With HSE06, we obtain for cubic Ag2Cu2F7 (space group Fd-3m) a computed band gap of 0.0 eV.
With r2SCAN+rVV10, we obtain for monoclinic CsKIn2Cl4 (space group P2/m) a quadrupole coupling size (K) of 0.692 MHz and a highest NQR line (K) of 0.384 MHz.
With r2SCAN, we obtain for tetragonal NbNiRhGa (space group I-4m2) a states at the Fermi level of 0.16 per eV per atom.
Calculations on orthorhombic RbKPuO4 (space group Cmcm) with r2SCAN yield an energy above hull of 0.0 meV/atom, a cohesive energy of 4.78 eV/atom, a density of 5.68 g/cm³ and a formation energy with spin-orbit coupling of -2.539 eV/atom.